First-principles data

Sn-doped GaAs (F-43m, 8.1×10²⁰ cm⁻³, 3.7% of Ga sites substituted), periodically doped with neutral impurities, r2SCAN cell parameters from before doping, excluding SOC
functional: HSE06 on r2SCAN geometries
remark: not checked against measurements; the sampled k-points may miss some valleys
Fermi level above the conduction band edge (undoped host with as many electrons in jellium): 0.777 eV

3C-SiC (F-43m) with N on 3.12% of the C sites (1.5×10²¹ cm⁻³), periodic array of neutral dopants, at the undoped r2SCAN lattice, no spin-orbit coupling
functional: r²SCAN
remark: not checked against measurements
Fermi level above the conduction band edge (undoped host with as many electrons in jellium): 0.644 eV

In2O3:Hf (Ia-3, 6.25% of In sites, [Hf] = 1.9×10²¹ cm⁻³), ordered neutral dopants, site CN = 6 (O neighbors), undoped-host lattice (r2SCAN), site sym. 2, w/o SOC
functional: TASK on r2SCAN geometries
remark: not checked against measurements; another form is close in energy, and other methods may prefer it
Fermi level above the conduction band edge (undoped host with as many electrons in rigid bands): 1.593 eV
density of states at the Fermi level (undoped host with as many electrons in rigid bands): 2.4e+21 per eV per cm³

SiGe (F-43m) with Sb on 1.56% of the Ge sites (3.7×10²⁰ cm⁻³), ordered alloy, periodic array of neutral dopants, at the undoped r2SCAN lattice, no spin-orbit coupling
functional: r²SCAN
remark: not checked against measurements
Fermi level above the conduction band edge (undoped host with as many electrons in rigid bands): 0.150 eV
density of states at the Fermi level (undoped host with as many electrons in rigid bands): 3.7e+21 per eV per cm³

ZnO (P63mc) with In on 2.78% of the Zn sites (1.2×10²¹ cm⁻³), periodic array of neutral dopants, at the undoped r2SCAN lattice, no spin-orbit coupling
functional: LAK on r2SCAN geometries
remark: not checked against measurements
Fermi level above the conduction band edge (undoped host with as many electrons in jellium): 1.185 eV

InGaZnO4 (R3m) with [Sb_Zn] = 7.7×10²⁰ cm⁻³ (6.25% of all Zn sites), Ga and Zn on separate crystal planes, periodically arranged neutral dopants, cell fixed to the undoped r2SCAN one, site point group m, spin-orbit interaction omitted
functional: LAK on r2SCAN geometries
remark: not checked against measurements
Fermi level above the conduction band edge (undoped host with as many electrons in jellium): 0.973 eV

β-Ga2O3:Cl (C2/m) with [Cl] = 3.2×10²¹ cm⁻³ (5.56% of the O sites), periodic array of neutral dopants, site beside 3 Ga (1 of them tetrahedral), at the undoped r2SCAN lattice, no spin-orbit coupling
functional: TASK on r2SCAN geometries
remark: not checked against measurements
Fermi level above the conduction band edge (undoped host with as many electrons in jellium): 1.837 eV

Zr-doped ZnO (P63mc, 6.25% of Zn sites substituted, 2.6×10²¹ cm⁻³), periodically doped with neutral impurities, r2SCAN cell parameters from before doping, excluding SOC
functional: HSE06 on r2SCAN geometries
remark: not checked against measurements
Fermi level above the conduction band edge: 2.488 eV

3C-SiC (F-43m) with P on 3.12% of the C sites (1.5×10²¹ cm⁻³), periodic array of neutral dopants, at the undoped r2SCAN lattice, no spin-orbit coupling
functional: r²SCAN
remark: not checked against measurements
Fermi level above the conduction band edge: 0.610 eV

3C-SiC (space group F-43m) with 1.56% of the C atoms replaced by Bi (7.6×10²⁰ cm⁻³), periodically doped with neutral impurities, r2SCAN cell parameters from before doping, excluding SOC
functional: r²SCAN
remark: not checked against measurements
Fermi level above the conduction band edge (undoped host with as many electrons in jellium): 0.422 eV

4H-SiC (P63mc) doped with phosphorus to 1.3×10²¹ cm⁻³ (2.78% of the silicon sites), periodic neutral impurity centers of 3m symmetry, pseudo-cubic site with a first shell of 4 C, pristine r2SCAN lattice vectors, non-SOC calculation
functional: TASK on r2SCAN geometries
remark: not checked against measurements; another form is close in energy, and other methods may prefer it; the Fermi level is uncertain
Fermi level above the conduction band edge: 0.418 eV

InGaZnO4 (R3m) with Sn on 25% of the In sites (3.1×10²¹ cm⁻³), crystal with Ga and Zn in separate layers, periodic array of neutral dopants, at the undoped r2SCAN lattice, no spin-orbit coupling
functional: HSE06 on r2SCAN geometries
remark: not checked against measurements; the Fermi level is uncertain
Fermi level above the conduction band edge: 2.100 eV

3C-SiC (space group F-43m) doped with 1.5×10²¹ cm⁻³ Bi occupying 3.12% of the C sites, periodically doped with neutral impurities, r2SCAN cell parameters from before doping, excluding SOC
functional: HSE06 on r2SCAN geometries
remark: not checked against measurements
Fermi level above the conduction band edge (undoped host with as many electrons in rigid bands): 0.658 eV
density of states at the Fermi level (undoped host with as many electrons in rigid bands): 3.9e+21 per eV per cm³

ZnO (P63mc) with In on 6.25% of the Zn sites (2.6×10²¹ cm⁻³), periodic array of neutral dopants, at the undoped r2SCAN lattice, no spin-orbit coupling
functional: LAK on r2SCAN geometries
remark: not checked against measurements; the Fermi level is uncertain
Fermi level above the conduction band edge: 1.672 eV

Te-doped GaN (P63mc, 2.08% of N sites substituted, 9.2×10²⁰ cm⁻³), periodically doped with neutral impurities, r2SCAN cell parameters from before doping, excluding SOC
functional: TASK on r2SCAN geometries
remark: not checked against measurements
Fermi level above the conduction band edge (undoped host with as many electrons in jellium): 1.161 eV

S-doped InP (F-43m, 3.1×10²⁰ cm⁻³, 1.56% of P sites substituted), neutral dopant repeated periodically, cell clamped at the dopant-free r2SCAN+rVV10 lattice, SO coupling ignored
functional: TASK on r2SCAN geometries
remark: not checked against measurements; the sampled k-points may miss some valleys
Fermi level above the conduction band edge (undoped host with as many electrons in jellium): 0.643 eV

β-Ga2O3:Nb (C2/m) with [Nb] = 1.6×10²¹ cm⁻³ (4.17% of the Ga sites), neutral dopant in a periodic supercell, site coordinated by 6 O, undoped r2SCAN lattice parameters, Cs site symmetry, without SOC
functional: r²SCAN
remark: not checked against measurements; dopant states pin the Fermi level, so the carrier count is an estimate
Fermi level above the conduction band edge (undoped host with as many electrons in rigid bands): 0.778 eV
density of states at the Fermi level (undoped host with as many electrons in rigid bands): 1.3e+21 per eV per cm³

3C-SiC (F-43m) with Te on 6.25% of the C sites (3.0×10²¹ cm⁻³), periodic array of neutral dopants, at the undoped r2SCAN lattice, no spin-orbit coupling
functional: TASK on r2SCAN geometries
remark: not checked against measurements
Fermi level above the conduction band edge (undoped host with as many electrons in jellium): 1.538 eV

Se-doped InP (F-43m, 6.1×10²⁰ cm⁻³, 3.12% of P sites substituted), neutral dopant repeated periodically, cell clamped at the dopant-free r2SCAN+rVV10 lattice, SO coupling ignored
functional: r²SCAN
remark: not checked against measurements; the sampled k-points may miss some valleys
Fermi level above the conduction band edge (undoped host with as many electrons in jellium): 0.919 eV

4H-SiC (P63mc) doped with antimony to 1.3×10²¹ cm⁻³ (2.78% of the carbon sites), periodically repeated neutral dopants, h site coordinated by 4 Si, r2SCAN lattice constants of the pristine host, site symmetry 3m, no SOC
functional: LAK on r2SCAN geometries
remark: not checked against measurements; another form is close in energy, and other methods may prefer it
Fermi level above the conduction band edge (undoped host with as many electrons in jellium): 0.372 eV

InGaZnO4 (R3m) with Si on 25% of the In sites (3.1×10²¹ cm⁻³), crystal with Ga and Zn in separate layers, periodic array of neutral dopants, at the undoped r2SCAN lattice, no spin-orbit coupling
functional: HSE06 on r2SCAN geometries
remark: not checked against measurements
Fermi level above the conduction band edge (undoped host with as many electrons in rigid bands): 2.006 eV
density of states at the Fermi level (undoped host with as many electrons in rigid bands): 3.2e+21 per eV per cm³

InAs (F-43m) with 6.25% of the In atoms replaced by Sn (1.1×10²¹ cm⁻³), neutral dopant repeated periodically, cell clamped at the dopant-free r2SCAN+rVV10 lattice, SO coupling ignored
functional: r²SCAN
remark: not checked against measurements
Fermi level above the conduction band edge (undoped host with as many electrons in rigid bands): 1.450 eV
density of states at the Fermi level (undoped host with as many electrons in rigid bands): 5.3e+21 per eV per cm³

antimony-doped Si3Ge (P-4m2) containing 7.5×10²⁰ cm⁻³ of substitutional Sb_Ge (6.25% of that sublattice), non-SOC calculation, ordered alloy host at its undoped r2SCAN lattice constants, periodic neutral impurity array
functional: TASK on r2SCAN geometries
remark: not checked against measurements
Fermi level above the conduction band edge (undoped host with as many electrons in rigid bands): 0.456 eV
density of states at the Fermi level (undoped host with as many electrons in rigid bands): 4e+21 per eV per cm³